DFT results

1. Na<sub>2</sub>InLaIBr<sub>5</sub> in P1, No. 1: PET-MAD-S 1.6 (machine-learned potential) Voigt–Reuss–Hill shear modulus 5.24 GPa, Hill Young's modulus E<sub>H</sub> 14.12 GPa, polycrystalline Poisson's ratio ν (Hill average) 0.347, longitudinal sound velocity v<sub>l</sub> (polycrystalline) 2.420 km/s, transverse sound velocity v<sub>t</sub> of the polycrystalline aggregate 1.173 km/s, Θ<sub>D</sub> (elastic) 118.8 K
2. Ag<sub>2</sub>Bi<sub>2</sub>O<sub>2</sub>SSe in P4mm, No. 99: SevenNet-0+D3(BJ) (machine-learned potential) Voigt–Reuss–Hill shear modulus 27.82 GPa, Hill Young's modulus E<sub>H</sub> 74.57 GPa, single-crystal elastic constant C11 126.4 GPa, single-crystal elastic constant C12 82.58 GPa, single-crystal elastic constant C13 54.11 GPa, single-crystal elastic constant C33 89.31 GPa
3. NaBiF6 (sodium hexafluorobismuthate) in R-3, no. 148: PBEsol Voigt–Reuss–Hill shear modulus 7.09 GPa, Hill Young's modulus E<sub>H</sub> 16.08 GPa, single-crystal elastic constant C11 14.11 GPa, single-crystal elastic constant C12 -1.84 GPa, single-crystal elastic constant C13 8.07 GPa
4. Mg<sub>3</sub>Cd<sub>2</sub>ZnSe<sub>6</sub> in P3m1, No. 156: PET-OMat-S+D3(BJ) (machine-learned potential) Voigt–Reuss–Hill shear modulus 15.33 GPa, Hill Young's modulus E<sub>H</sub> 41.76 GPa, single-crystal elastic constant C11 71.12 GPa, single-crystal elastic constant C12 42.33 GPa, single-crystal elastic constant C13 36.30 GPa, single-crystal elastic constant C33 82.26 GPa
5. Sr<sub>2</sub>HfSnO<sub>6</sub> in C2/m, No. 12: MACE-MPA-0 (machine-learned potential) Voigt–Reuss–Hill shear modulus 80.97 GPa, Hill Young's modulus E<sub>H</sub> 205.8 GPa, polycrystalline Poisson's ratio ν (Hill average) 0.271, longitudinal sound velocity v<sub>l</sub> (polycrystalline) 6.134 km/s, transverse sound velocity v<sub>t</sub> of the polycrystalline aggregate 3.437 km/s, Θ<sub>D</sub> (elastic) 475.1 K
6. Zn2Ni3As in R-3m: PBEsol Voigt–Reuss–Hill shear modulus 57.93 GPa, Hill Young's modulus E<sub>H</sub> 155.2 GPa, single-crystal elastic constant C11 217.1 GPa, single-crystal elastic constant C12 117.9 GPa, single-crystal elastic constant C13 121.5 GPa, single-crystal elastic constant C33 314.0 GPa
7. Pb3SSe2 in C2/c: PET-OMat-S (machine-learned potential) Voigt–Reuss–Hill shear modulus 23.61 GPa, Hill Young's modulus E<sub>H</sub> 60.68 GPa, polycrystalline Poisson's ratio ν (Hill average) 0.285, longitudinal sound velocity v<sub>l</sub> (polycrystalline) 3.185 km/s, transverse sound velocity v<sub>t</sub> of the polycrystalline aggregate 1.747 km/s, Θ<sub>D</sub> (elastic) 188.7 K
8. NiPdZn5 in P4/mmm: MACE-MPA-0 (machine-learned potential) (remark: doubtful: it relaxed to a cell whose proportions differ from the given one's by over 8%) Voigt–Reuss–Hill shear modulus 21.87 GPa, Hill Young's modulus E<sub>H</sub> 60.77 GPa, single-crystal elastic constant C11 125.4 GPa, single-crystal elastic constant C12 59.27 GPa, single-crystal elastic constant C13 89.02 GPa, single-crystal elastic constant C33 102.2 GPa
9. Li<sub>2</sub>BiSbSe<sub>4</sub> in P2/m, No. 10: SevenNet-0 (machine-learned potential) Voigt–Reuss–Hill shear modulus 16.56 GPa, Hill Young's modulus E<sub>H</sub> 43.53 GPa, polycrystalline Poisson's ratio ν (Hill average) 0.314, longitudinal sound velocity v<sub>l</sub> (polycrystalline) 3.280 km/s, transverse sound velocity v<sub>t</sub> of the polycrystalline aggregate 1.706 km/s, Θ<sub>D</sub> (elastic) 196.8 K
10. Ca3GaN3 in P4/mmm: HSE06 Voigt–Reuss–Hill shear modulus 39.90 GPa, Hill Young's modulus E<sub>H</sub> 101.9 GPa, single-crystal elastic constant C11 150.3 GPa, single-crystal elastic constant C12 23.19 GPa, single-crystal elastic constant C13 46.95 GPa, single-crystal elastic constant C33 150.9 GPa
11. Zr<sub>3</sub>AgZn<sub>2</sub> in P4/mmm, No. 123: MACE-MPA-0 (machine-learned potential) Voigt–Reuss–Hill shear modulus 33.66 GPa, Hill Young's modulus E<sub>H</sub> 90.25 GPa, single-crystal elastic constant C11 115.1 GPa, single-crystal elastic constant C12 73.43 GPa, single-crystal elastic constant C13 89.51 GPa, single-crystal elastic constant C33 121.7 GPa
12. Na<sub>3</sub>Ca<sub>3</sub>P<sub>2</sub>Sb in P-62m, No. 189: PET-OMat-S (machine-learned potential) Voigt–Reuss–Hill shear modulus 26.58 GPa, Hill Young's modulus E<sub>H</sub> 64.52 GPa, single-crystal elastic constant C11 69.30 GPa, single-crystal elastic constant C12 21.76 GPa, single-crystal elastic constant C13 18.29 GPa, single-crystal elastic constant C33 83.19 GPa
13. K2RbSc3S6 in Cm: PET-MAD-S 1.6+D3(BJ) (machine-learned potential) Voigt–Reuss–Hill shear modulus 33.71 GPa, Hill Young's modulus E<sub>H</sub> 83.28 GPa, polycrystalline Poisson's ratio ν (Hill average) 0.235, longitudinal sound velocity v<sub>l</sub> (polycrystalline) 5.763 km/s, transverse sound velocity v<sub>t</sub> of the polycrystalline aggregate 3.390 km/s, Θ<sub>D</sub> (elastic) 392.4 K
14. MoW3Se12 in R-3: GFN1-xTB (tight binding) Voigt–Reuss–Hill shear modulus 57.98 GPa, Hill Young's modulus E<sub>H</sub> 145.0 GPa, maximum phonon frequency at Γ (simulation cell) 271.7 1/cm, mixing energy relative to WSe<sub>3</sub> and MoSe<sub>3</sub> in the Im-3 structure -6.541 meV/atom, polycrystalline Poisson's ratio ν (Hill average) 0.250, longitudinal sound velocity v<sub>l</sub> (polycrystalline) 4.667 km/s
15. InGaAlN<sub>3</sub> in Cm, No. 8: PET-OMAD-S+D3(BJ) (machine-learned potential) Voigt–Reuss–Hill shear modulus 81.04 GPa, Hill Young's modulus E<sub>H</sub> 210.4 GPa, polycrystalline Poisson's ratio ν (Hill average) 0.298, Vickers hardness (empirical model) 12.24 GPa, longitudinal sound velocity v<sub>l</sub> (polycrystalline) 6.962 km/s, transverse sound velocity v<sub>t</sub> of the polycrystalline aggregate 3.732 km/s
16. Ru<sub>4</sub>Al<sub>3</sub>Si in Pmmm, No. 47: PET-OMat-S (machine-learned potential) Voigt–Reuss–Hill shear modulus 114.1 GPa, Hill Young's modulus E<sub>H</sub> 289.9 GPa, polycrystalline Poisson's ratio ν (Hill average) 0.271, longitudinal sound velocity v<sub>l</sub> (polycrystalline) 6.721 km/s, transverse sound velocity v<sub>t</sub> of the polycrystalline aggregate 3.770 km/s, Θ<sub>D</sub> (elastic) 527.6 K
17. Zr<sub>3</sub>Ni<sub>2</sub>Ga in P4/mmm, No. 123: PET-OMat-S (machine-learned potential) Voigt–Reuss–Hill shear modulus 31.14 GPa, Hill Young's modulus E<sub>H</sub> 85.91 GPa, single-crystal elastic constant C11 144.3 GPa, single-crystal elastic constant C12 106.8 GPa, single-crystal elastic constant C13 102.0 GPa, single-crystal elastic constant C33 158.5 GPa
18. RbPN<sub>2</sub> in Fd-3m, No. 227: MACE-MPA-0 (machine-learned potential) Voigt–Reuss–Hill shear modulus 105.3 GPa, Hill Young's modulus E<sub>H</sub> 259.2 GPa, single-crystal elastic constant C11 241.4 GPa, single-crystal elastic constant C12 119.7 GPa, single-crystal elastic constant C44 152.1 GPa, polycrystalline Poisson's ratio ν (Hill average) 0.230
19. Sr<sub>2</sub>Ge in Fm-3m, No. 225: PBEsol Voigt–Reuss–Hill shear modulus 17.75 GPa, Hill Young's modulus E<sub>H</sub> 44.48 GPa, single-crystal elastic constant C11 65.99 GPa, single-crystal elastic constant C12 12.00 GPa, single-crystal elastic constant C44 13.33 GPa
20. Sr2AlO4 in I4/mmm: PBEsol Voigt–Reuss–Hill shear modulus 60.33 GPa, Hill Young's modulus E<sub>H</sub> 155.4 GPa, single-crystal elastic constant C11 203.6 GPa, single-crystal elastic constant C12 60.13 GPa, single-crystal elastic constant C13 90.63 GPa, single-crystal elastic constant C33 216.1 GPa
21. LiYPtPb in F-43m, No. 216: PET-OMat-S+D3(BJ) (machine-learned potential) Voigt–Reuss–Hill shear modulus 47.85 GPa, Hill Young's modulus E<sub>H</sub> 122.3 GPa, single-crystal elastic constant C11 130.8 GPa, single-crystal elastic constant C12 72.29 GPa, single-crystal elastic constant C44 66.53 GPa, polycrystalline Poisson's ratio ν (Hill average) 0.278
22. InGa3Se4Te2 in Cm: PET-MAD-S 1.6+D3(BJ) (machine-learned potential) Voigt–Reuss–Hill shear modulus 18.58 GPa, Hill Young's modulus E<sub>H</sub> 46.25 GPa, polycrystalline Poisson's ratio ν (Hill average) 0.244, longitudinal sound velocity v<sub>l</sub> (polycrystalline) 3.215 km/s, transverse sound velocity v<sub>t</sub> of the polycrystalline aggregate 1.870 km/s, Θ<sub>D</sub> (elastic) 203.5 K
23. FePt<sub>5</sub> in Cmmm, No. 65: PET-OMat-S (machine-learned potential) Voigt–Reuss–Hill shear modulus 72.77 GPa, Hill Young's modulus E<sub>H</sub> 191.7 GPa, polycrystalline Poisson's ratio ν (Hill average) 0.317, longitudinal sound velocity v<sub>l</sub> (polycrystalline) 3.797 km/s, transverse sound velocity v<sub>t</sub> of the polycrystalline aggregate 1.964 km/s, Θ<sub>D</sub> (elastic) 264.7 K
24. Rb<sub>2</sub>Ra<sub>2</sub>SO<sub>2</sub> in C2/m, No. 12: PET-MAD-S 1.6 (machine-learned potential) Voigt–Reuss–Hill shear modulus 15.61 GPa, Hill Young's modulus E<sub>H</sub> 39.44 GPa, maximum phonon frequency at Γ (simulation cell) 321.2 1/cm, mixing energy relative to Rb<sub>2</sub>Ra<sub>2</sub>O<sub>3</sub> and Rb<sub>2</sub>Ra<sub>2</sub>S<sub>3</sub> in the C2/m structure 6.182 meV/atom, polycrystalline Poisson's ratio ν (Hill average) 0.264, longitudinal sound velocity v<sub>l</sub> (polycrystalline) 3.087 km/s
25. LiCdSBr in P3m1: PBEsol Voigt–Reuss–Hill shear modulus 11.02 GPa, Hill Young's modulus E<sub>H</sub> 30.04 GPa, single-crystal elastic constant C11 60.90 GPa, single-crystal elastic constant C12 35.79 GPa, single-crystal elastic constant C13 24.38 GPa
26. Pt<sub>2</sub>CuAl<sub>6</sub> in P-3m1, No. 164: PET-OMAD-S (machine-learned potential) Voigt–Reuss–Hill shear modulus 42.17 GPa, Hill Young's modulus E<sub>H</sub> 112.2 GPa, single-crystal elastic constant C11 166.6 GPa, single-crystal elastic constant C12 80.32 GPa, single-crystal elastic constant C13 77.24 GPa, single-crystal elastic constant C33 186.5 GPa
27. HfRhCuSn in F-43m, No. 216: HSE06 Voigt–Reuss–Hill shear modulus 34.57 GPa, Hill Young's modulus E<sub>H</sub> 96.99 GPa, single-crystal elastic constant C11 177.5 GPa, single-crystal elastic constant C12 160.5 GPa, single-crystal elastic constant C44 79.14 GPa, polycrystalline Poisson's ratio ν (Hill average) 0.403
28. ScAgPdIn in F-43m, No. 216: MACE-MPA-0 (machine-learned potential) Voigt–Reuss–Hill shear modulus 27.28 GPa, Hill Young's modulus E<sub>H</sub> 74.34 GPa, single-crystal elastic constant C11 148.4 GPa, single-crystal elastic constant C12 37.86 GPa, single-crystal elastic constant C13 84.32 GPa, single-crystal elastic constant C33 102.2 GPa
29. CaLaAg<sub>2</sub>As<sub>2</sub> in P-3m1, No. 164: PET-OMat-S (machine-learned potential) Voigt–Reuss–Hill shear modulus 28.94 GPa, Hill Young's modulus E<sub>H</sub> 74.52 GPa, single-crystal elastic constant C11 119.9 GPa, single-crystal elastic constant C12 55.54 GPa, single-crystal elastic constant C13 38.03 GPa, single-crystal elastic constant C33 61.54 GPa
30. Sn<sub>3</sub>Ge<sub>3</sub>SiC in Pm, No. 6: PET-OMAD-S (machine-learned potential) Voigt–Reuss–Hill shear modulus 15.34 GPa, Hill Young's modulus E<sub>H</sub> 39.75 GPa, maximum phonon frequency at Γ (simulation cell) 782.3 1/cm, polycrystalline Poisson's ratio ν (Hill average) 0.295, longitudinal sound velocity v<sub>l</sub> (polycrystalline) 3.125 km/s, transverse sound velocity v<sub>t</sub> of the polycrystalline aggregate 1.684 km/s
31. ScVO4 in Cmcm: PET-OMAD-S (machine-learned potential) Voigt–Reuss–Hill shear modulus 46.37 GPa, Hill Young's modulus E<sub>H</sub> 117.4 GPa, polycrystalline Poisson's ratio ν (Hill average) 0.267, longitudinal sound velocity v<sub>l</sub> (polycrystalline) 6.524 km/s, transverse sound velocity v<sub>t</sub> of the polycrystalline aggregate 3.681 km/s, Θ<sub>D</sub> (elastic) 519.4 K
32. Cd<sub>2</sub>HgS<sub>2</sub>Te in Imm2, No. 44: PBEsol Voigt–Reuss–Hill shear modulus 14.65 GPa, Hill Young's modulus E<sub>H</sub> 40.25 GPa, polycrystalline Poisson's ratio ν (Hill average) 0.374, longitudinal sound velocity v<sub>l</sub> (polycrystalline) 3.437 km/s, transverse sound velocity v<sub>t</sub> of the polycrystalline aggregate 1.544 km/s, Θ<sub>D</sub> (elastic) 171.2 K